Calculated properties

At the DFT (PBEsol) level, ordered SrTa0.5Nb0.5O3 (space group Fm-3m, no. 225) shows a volume per atom of 13.0 Å³ per atom.
According to DFT (PBEsol), Ni7Pd3(100) (space group C2/m, no. 12) (thickness t = 12.7 Å) has a vacuum work function of 4.70 eV.
At the WC level, In6AuNiPt4La6 (space group P-62m, no. 189) shows a D(E) averaged from about 0.4 eV below to about 0.4 eV above EF of 0.658 states/eV per atom.
At the DFT (PBEsol) level, AgCsTeS3(001) (space group P2_1/c, no. 14) (thickness t = 12.2 Å) shows an ionisation energy of 4.47 eV.
At the HSEsol+SOC level, In2Ir2La(100) (space group I4/mmm, no. 139) (thickness t = 8.6 Å) (remark: doubtful: it includes the strain energy of another functional's geometry) shows an E_surf of 1.27 J/m².
According to DFT (r2SCAN), LuSc5IrO12 (space group P1) has a B0 of 175 GPa.
According to DFT (r2SCAN), Ga_Si (site 9 of 11) in Ge4Si11C (space group Pm, no. 6) (1/22 substitution) has a unit-cell edge length a of 6.570 Å, a cell length b of 3.801 Å, a lattice parameter c of 12.64 Å, an average bond length at the dopant site (4 nearest neighbors) of 2.342 Å and a per-atom volume change ΔV/V0 of 0.415 %.
At the PET-OMAD-S (machine-learned potential) level, TiRh2Sn (space group Immm) shows a volume per atom of 15.2 Å³ per atom.